Calculated properties

* Ba2ZrSnO6 in Fm-3m, No. 225, holes: HSE06+SOC maximum PF/τ at 300 K 35 ×10¹⁰ W/(m K² s), maximum PF/τ at 600 K 62 ×10¹⁰ W/(m K² s), maximum PF/τ at 900 K 76 ×10¹⁰ W/(m K² s)